Calculated properties

TaRhCoPt [Pmmm], +1% uniaxial strain along [001] by r2SCAN meta-GGA → density of electronic states g(E) within roughly 0.2 eV on either side of the Fermi level 0.300 states/eV per atom, mean Fermi velocity ⟨v_F⟩ 3.757 10⁵ m/s, degree of spin polarisation around E_F -66.27 %, max. atomic spin moment m_s 1.235 μ_B, ΔE vs. the undeformed cell 1.279 meV/atom, uniaxial normal stress (compression negative) 2.889 GPa
B-Ta2O5 [C2/c], -3% uniaxial strain along [100] by HSE06 hybrid DFT → CBM effective mass 1.36 m₀
Al₃BAs₃Sb [Amm2], on the lattice of Al3BP3Sb by r2SCAN meta-GGA → mean distance to the closest neighbouring atom 2.244 angstrom, mean distance between the As site and its first-shell neighbors 2.262 angstrom
HfRuI₆ [P-31m] by rev-vdW-DF2 → CBM effective mass 0.99 m₀
PH₄Br [P4/nmm] by HSE06+D3 → calculated lowest direct band-gap energy E_dir 5.471 eV, hole effective mass (harmonic mean over directions) 2.173 m₀
PbSnZn2Te4 [P3m1] by HSE12 → power reflection coefficient at 589 nm 25.13 %, refractive index at 589 nm 2.979, extinction coefficient at 589 nm 0.289, refractive index at 193 nm 1.270, extinction coefficient at 193 nm 2.193
Ba2SiO4 [P21/m], -1.2% biaxial strain in the (100) plane by HSE06 hybrid DFT (remark: doubtful: two programs disagree under PBEsol) → hole effective mass (harmonic mean over directions) 4.586 m₀
Zr₄Ta₂SiC₄ [C2/m], at 4 GPa by r2SCAN meta-GGA → density of electronic states g(E) within roughly 0.4 eV on either side of the Fermi level 0.313 states/eV per atom
Ca₃MgZn₃ [Imm2] by HISS → density of electronic states g(E) within roughly 0.2 eV on either side of the Fermi level 0.543 states/eV per atom
IrAu₅ [C2/m] by HSE06 hybrid DFT → net magnetization 0.14 μB per atom
Pb4Cu4TeSSe4 [P-1], -1.2% biaxial strain in the (100) plane by vdW-DF3-opt2 → cell volume per atom 23.0 Å³/atom
ordered Sn₀.₅Ge₀.₅Sc₂S₄ [R3m] by PET-MAD-S 1.6 (machine-learned potential) → lowest zone-center optical phonon frequency (negative if imaginary) 70.37 cm⁻¹
Sc₂IrAgAl₄ [Amm2] by MACE-MPA-0 (machine-learned potential) (remark: without LO-TO splitting) → highest Γ-point phonon frequency 365 cm⁻¹
Ru₆In₅Sn [Cmmm] by r2SCAN meta-GGA → density of electronic states g(E) within roughly 0.4 eV on either side of the Fermi level 0.929 states/eV per atom
CsNbI5Cl [P1] by HSE06 hybrid DFT → calculated VBM–CBM gap 1.25 eV
CaGaP2O8 [C2/m], on the lattice of BaGaP2O8 by r2SCAN meta-GGA → power reflection coefficient at 589 nm 2.843 %, refractive index at 589 nm 1.357, extinction coefficient at 589 nm 0.177, refractive index at 193 nm 1.956, extinction coefficient at 193 nm 0.078